First-principles data

* NiAs-type manganese(II) selenide: HSE06 net moment 0.0 μB/atom
* Cs2LiTlF6 [Fm-3m]: r2SCAN net moment 0.0 μB/atom
* K2ReN3 [Cmcm]: r2SCAN+rVV10 net moment 0.0 μB/atom
* Ag₂CuMnO₄ [C2]: PBE net moment 0.2 μB/atom
* U3CS [C2]: r2SCAN (remark: the magnetic order is undecided) net moment 0.7 μB/atom
* LiLuI₂Br₂ [P2/c]: r2SCAN+rVV10 net moment 0.0 μB/atom
* seleninyl bromide [P2₁]: r2SCAN+D4 net moment 0.0 μB/atom
* V₂SiO₇ [I-4]: PBE net moment 0.0 μB/atom
* trinickel disulfide [Pc]: r2SCAN net moment 0.0 μB/atom
* NaTl-type LiZn [Fd-3m]: PBE net moment 0.0 μB/atom
* Co₅Pt₁₃Sn₂ [P4/mmm]: PBE net moment 0.0 μB/atom
* copper zinc tin sulfide [Pm]: r2SCAN net moment 0.0 μB/atom
* Ba₂PbTiO₆ [P4/mmm]: HSE06 net moment 0.0 μB/atom
* Mn₂ScMoO₆ [P1]: r2SCAN+U net moment 0.0 μB/atom
* RbTlF₄ [P-3m1]: HSE06 net moment 0.0 μB/atom
* LiTbS₂ [R-3m]: r2SCAN+rVV10 (remark: 4f moments left out) net moment 0.0 μB/atom